First-principles data

formula & symmetry & case & theory & remark & result \\
\hline
Ti5Ge3 & Fmmm & neutral H interstitial, 32-atom cell & HSE06 & - & DOS within ~0.4 eV of E$_F$ 0.706 states/eV per atom \\
Mn$_3$Cr$_4$Fe$_3$CoSi$_5$ & R3m, rhombohedral & - & PBEsol & doubtful & DOS within ~0.4 eV of E$_F$ 0.762 states/eV per atom; degree of spin polarisation around E$_F$ 55.13 %; largest atomic spin magnetic moment 2.346 μB; ΔH$_{mix}$ relative to Mn$_3$Cr$_5$Fe$_3$Si$_5$ (R3m) and Mn$_3$Fe$_3$Co$_5$Si$_5$ (R3m) -9.715 meV/atom \\
ZrNb2Si2C5 & P3m1 & Ge substituting for C (next to 3 Nb and 1 Si), 1 in 20 & HSE06 & - & DOS within ~0.4 eV of E$_F$ 0.193 states/eV per atom \\
La2Ni3AuAs4 & P-4m2 & neutral Au vacancy, 40-atom cell & OFR2 & - & DOS within ~0.4 eV of E$_F$ 0.465 states/eV per atom \\